substitutional Ta at the Al site 2.5 Å below the Al/Sc-terminated Al3Sc(111) surface was studied in rev-vdW-DF2 (remark: this method missed its lab check on pure metals), where its substitution energy (Ta taken from solid Ta, Al returned to solid Al) equals 1.27 eV and its segregation energy (from the like site 4.9 Å deep, negative if this site is favored) equals -0.13 eV.
An O atom (of a hydroxyl; neighbours Ga at 1.94 Å (which has 5 O), Zn at 2.03 Å (4 O); H at 0.968 Å; 0.97 Å from the defect) at interstitial H (charge +1; as a hydroxyl; nearest metals Ga at 2.5 Å, Zn at 2.5 Å, Zn at 2.6 Å, Zn at 2.7 Å and In at 2.8 Å) in amorphous mixed oxide of indium, gallium and zinc in the atomic proportions 1:1:4 (smeared by 1 eV, energy axis anchored to the peak position measured for ZnO) was studied in r2SCAN with half a core hole (remark: not checked against measurements; a learned potential made the glass), where its peak cross-section of the O K-edge absorption (1st of 4 peaks) equals 0.98 Mb, its peak cross-section of the O K-edge absorption (2nd of 4 peaks) equals 1.39 Mb, its peak cross-section of the O K-edge absorption (3rd of 4 peaks) equals 0.89 Mb and its peak cross-section of the O K-edge absorption (4th of 4 peaks) equals 0.73 Mb.